Calculated properties

Q: What does r2SCAN give for orthorhombic Ca3 Ga2 Ge3 in Cmcm?
A: The bare Drude plasma energy is 2.76 eV, the unscreened plasma energy (minimum over polarisation directions) is 2.15 eV, the first (lowest) plasmon energy is 13.76 eV, the solar absorptance of an opaque sample is 54 %, the daylight transmittance of a 10 nm film is 27 % and the bandwidth of hyperbolic dispersion is 0.00 eV.

Q: What does r2SCAN give for monoclinic Mo1 V4 W5 in C2/m?
A: The bare Drude plasma energy is 6.06 eV, the unscreened plasma energy (minimum over polarisation directions) is 5.84 eV, the first (lowest) plasmon energy is 10.85 eV, the Q_LSP (−ε′/ε″) at 633 nm is 0.06, the solar absorptance of an opaque sample is 36 % and the daylight transmittance of a 10 nm film is 18 %.

Task: estimate the r2SCAN result for orthorhombic Co1 Nb1 Ti1 in Cmcm.
Answer: bare Drude plasma energy 4.02 eV, unscreened plasma energy (minimum over polarisation directions) 3.31 eV, first (lowest) plasmon energy 18.59 eV, solar absorptance of an opaque sample 40 %, daylight transmittance of a 10 nm film 14 % and bandwidth of hyperbolic dispersion 0.00 eV

Task: estimate the r2SCAN result for ScW2Mo8 in C2/m.
Answer: bare Drude plasma energy 5.42 eV, unscreened plasma energy (minimum over polarisation directions) 4.77 eV, first (lowest) plasmon energy 11.02 eV, Q_LSP (−ε′/ε″) at 633 nm 0.05, solar absorptance of an opaque sample 34 % and daylight transmittance of a 10 nm film 14 %

Q: What does r2SCAN give for orthorhombic P1 V1 Zr1 in Pnma?
A: The bare Drude plasma energy is 2.77 eV, the unscreened plasma energy (minimum over polarisation directions) is 2.62 eV, the first (lowest) plasmon energy is 20.14 eV, the solar absorptance of an opaque sample is 43 %, the daylight transmittance of a 10 nm film is 23 % and the bandwidth of hyperbolic dispersion is 0.00 eV.

Q: What does r2SCAN give for monoclinic Ni3 P2 Y1 in C2/m?
A: The bare Drude plasma energy is 2.27 eV, the unscreened plasma energy (minimum over polarisation directions) is 1.88 eV, the first (lowest) plasmon energy is 18.97 eV, the solar absorptance of an opaque sample is 48 %, the daylight transmittance of a 10 nm film is 31 % and the bandwidth of hyperbolic dispersion is 0.00 eV.

Task: estimate the r2SCAN result for orthorhombic Cu2 Ir2 La3 Si4 in Immm.
Answer: bare Drude plasma energy 3.21 eV, unscreened plasma energy (minimum over polarisation directions) 3.04 eV, first (lowest) plasmon energy 15.09 eV, solar absorptance of an opaque sample 51 %, daylight transmittance of a 10 nm film 30 % and bandwidth of hyperbolic dispersion 0.00 eV

Task: estimate the r2SCAN result for tetragonal Ba2 Mg1 Pt4 Sb3 in P-4m2.
Answer: bare Drude plasma energy 4.03 eV, unscreened plasma energy (minimum over polarisation directions) 3.47 eV, first (lowest) plasmon energy 12.14 eV, solar absorptance of an opaque sample 48 %, daylight transmittance of a 10 nm film 34 % and bandwidth of hyperbolic dispersion 0.00 eV